At the MACE-MPA-0 (machine-learned potential) level, LaTaGe (P4/nmm, No. 129) shows an enthalpy of formation of -0.53 eV atom⁻¹.

At the DFT (PBEsol) level, Sc₂Cu₄Al₅Ga (Cmmm, No. 65) shows an enthalpy of formation of -0.34 eV atom⁻¹.

At the r2SCAN meta-GGA level, HfWPd₂Si₂ (Pmn2₁, No. 31) shows an enthalpy of formation of -0.59 eV atom⁻¹.

At the optPBE-vdW level, Mo₃GaB₃ (Imm2, No. 44) (remark: doubtful: it includes the strain energy of another functional's geometry) shows an enthalpy of formation of -0.23 eV atom⁻¹.